Calculated properties

At the HSE06+D3(BJ) level, TiZr2S2Se4 in No. 156 shows a theoretical E_gap of 0.54 eV. According to sX-LDA, NbTaTi in No. 156 has a theoretical E_gap of 0.00 eV. According to hybrid DFT (HSE06), Mn2Ga2AlIn in Amm2 has a theoretical E_gap of 0.00 eV. According to HISS, AlAsSSe3 in P1 (+0.8% uniaxial strain along [010]) has a theoretical E_gap of 2.43 eV. According to hybrid DFT (HSE06), TaHfZr2C2N2 in No. 12 (at the lattice parameters of Ti2HfTaC2N2) has a theoretical E_gap of 0.00 eV. According to DD-RSH-CAM, CS2 in No. 62 (at 1.5 gigapascals) has a theoretical E_gap of 4.78 eV. At the LAK level, TaSn4S6Se4 in P3m1 shows a theoretical E_gap of 0.00 eV. According to DFT (r2SCAN), GaKOS in No. 25 has a theoretical E_gap of 0.24 eV. According to B1WC, Ag2SbScSe4 in No. 40 (at the lattice parameters of Ag2SbGaSe4) has a theoretical E_gap of 0.81 eV. According to DSH, ZrK2PoO6 in No. 225 has a theoretical E_gap of 3.05 eV. At the DFT (r2SCAN) level, Pt9Pd3Sc2Mg2 in No. 42 shows a theoretical E_gap of 0.00 eV. At the hybrid DFT (HSE06) level, CdPd3 in No. 221 shows a theoretical E_gap of 0.00 eV. At the hybrid DFT (HSE06) level, PdRuGe2Si2 in No. 166 shows a theoretical E_gap of 0.00 eV. According to hybrid DFT (HSE06), LiRbGeF6 in No. 149 ((11-20) plane strained biaxially by +3%, remaining dimensions unchanged) has a theoretical E_gap of 8.46 eV. At the evGW0@PBEsol level, WMoZrO8 in No. 8 (+0.75% [010] uniaxial strain) shows a theoretical E_gap of 4.98 eV. At the GW (G₀W₀@r2SCAN) level, HfZr2GeO8 in I4/mmm shows a theoretical E_gap of 0.96 eV.